DFT results

formula	space group	method	average volume per atom [Å3/atom]
Sm₂RhAu	No. 225	DFT-PBE	23